DFT results

r2SCAN meta-GGA gives Ge4SSe3 (R-3m) a G_Hill of 48.91 GPa, a VRH-averaged elastic modulus E of 116.8 GPa, a c11 of 124.5 GPa, a c12 of 26.00 GPa, a c13 of 40.92 GPa and a c33 of 109.2 GPa. MACE-MPA-0 (machine-learned potential) predicts that monoclinic LuGaSe2 (Pm) (remark: doubtful) has a G_Hill of 35.15 GPa, a VRH-averaged elastic modulus E of 88.97 GPa, a VRH Poisson's ratio of 0.266, an isotropic aggregate VP of 3.833 km/s, a polycrystalline transverse sound velocity of 2.166 km/s and a Debye characteristic temperature from elastic data of 254.8 K. PET-OMAD-S (machine-learned potential) gives tetragonal Ga7NP6 (I-4m2) a G_Hill of 49.61 GPa, a VRH-averaged elastic modulus E of 125.0 GPa, a c11 of 160.8 GPa, a c12 of 36.78 GPa, a c13 of 63.78 GPa and a c33 of 132.4 GPa. rigid-ion Morse (force field) gives triclinic ordered BaSi0.25Ge0.75O3 (P1) a G_Hill of 17.88 GPa, a VRH-averaged elastic modulus E of 45.80 GPa, a largest normal-mode wavenumber at the simulation cell's Brillouin-zone center of 952.3 cm-1, a ΔH_mix relative to BaSiO3 (P212121) and BaGeO3 (P212121) of 1.600 meV/atom, a VRH Poisson's ratio of 0.281 and an isotropic aggregate VP of 3.523 km/s. SevenNet-l3i5 (machine-learned potential) predicts that tetragonal Zn2GeTe4 (I-4) has a G_Hill of 17.31 GPa, a VRH-averaged elastic modulus E of 44.28 GPa, a c11 of 49.05 GPa, a c12 of 28.10 GPa, a c13 of 25.52 GPa and a c33 of 45.11 GPa. PET-OMat-S (machine-learned potential) predicts that YVCu2Te4 (P2/m) has a G_Hill of 16.10 GPa, a VRH-averaged elastic modulus E of 43.02 GPa, a VRH Poisson's ratio of 0.336, an isotropic aggregate VP of 3.298 km/s, a polycrystalline transverse sound velocity of 1.639 km/s and a Debye characteristic temperature from elastic data of 182.7 K. DFT-LDA gives KCd4Sb3 (P4/mmm) a G_Hill of 4.28 GPa, a VRH-averaged elastic modulus E of 12.31 GPa, a c11 of 56.92 GPa, a c12 of 18.47 GPa, a c13 of 26.64 GPa and a c33 of 44.75 GPa. Stillinger-Weber (force field) predicts that monoclinic ordered CdS0.75Te0.25 (Pm) has a G_Hill of 33.66 GPa, a VRH-averaged elastic modulus E of 84.12 GPa, a largest normal-mode wavenumber at the simulation cell's Brillouin-zone center of 372.2 cm-1, a VRH Poisson's ratio of 0.250, an isotropic aggregate VP of 4.407 km/s and a polycrystalline transverse sound velocity of 2.545 km/s. MACE-MPA-0 (machine-learned potential) gives rhombohedral BeCdZn2S4 (R3m) a G_Hill of 27.67 GPa, a VRH-averaged elastic modulus E of 73.00 GPa, a c11 of 105.9 GPa, a c12 of 46.62 GPa, a c13 of 40.37 GPa and a c33 of 142.5 GPa. PET-OMat-S (machine-learned potential) predicts that TaNbCo6 (Fm-3m) has a G_Hill of 113.8 GPa, a VRH-averaged elastic modulus E of 289.4 GPa, a c11 of 306.2 GPa, a c12 of 164.0 GPa, a c44 of 155.8 GPa and a VRH Poisson's ratio of 0.272. PET-OMAD-S (machine-learned potential) predicts that tetragonal CuAl2BiSe2 (I-4m2) has a G_Hill of 21.42 GPa, a VRH-averaged elastic modulus E of 57.24 GPa, a c11 of 94.17 GPa, a c12 of 33.71 GPa, a c13 of 49.73 GPa and a c33 of 69.88 GPa. MACE-MPA-0 (machine-learned potential) predicts that monoclinic Lu4N2O3 (C2/m) has a G_Hill of 68.29 GPa, a VRH-averaged elastic modulus E of 176.0 GPa, a VRH Poisson's ratio of 0.289, an isotropic aggregate VP of 4.815 km/s, a polycrystalline transverse sound velocity of 2.624 km/s and a Debye characteristic temperature from elastic data of 357.9 K. PET-OMat-S (machine-learned potential) gives La2Cu2GeSn (P-6m2) a G_Hill of 35.27 GPa, a VRH-averaged elastic modulus E of 90.52 GPa, a c11 of 135.4 GPa, a c12 of 52.09 GPa, a c13 of 51.13 GPa and a c33 of 75.20 GPa. DFT (PBEsol) gives trigonal ordered Hg0.25Cd0.75S0.5Te0.5 (P3m1) a G_Hill of 13.94 GPa, a VRH-averaged elastic modulus E of 38.17 GPa, a c11 of 67.81 GPa, a c12 of 40.73 GPa, a c13 of 34.58 GPa and a c33 of 80.55 GPa. SevenNet-l3i5 (machine-learned potential) gives orthorhombic RbNa2AgS2 (Pnnm) (remark: doubtful: it relaxed to a cell whose proportions differ from the given one's by over 8%) a G_Hill of 5.37 GPa, a VRH-averaged elastic modulus E of 14.45 GPa, a largest normal-mode wavenumber at the simulation cell's Brillouin-zone center of 348.2 cm-1, a VRH Poisson's ratio of 0.345, an isotropic aggregate VP of 2.800 km/s and a polycrystalline transverse sound velocity of 1.363 km/s. MACE-MPA-0 (machine-learned potential) predicts that Nb5Ru3 (P4/mmm) (remark: doubtful: the cell is unstable against strain in DFT) has a G_Hill of 43.36 GPa, a VRH-averaged elastic modulus E of 122.0 GPa, a c11 of 253.9 GPa, a c12 of 197.7 GPa, a c13 of 182.5 GPa and a c33 of 337.6 GPa.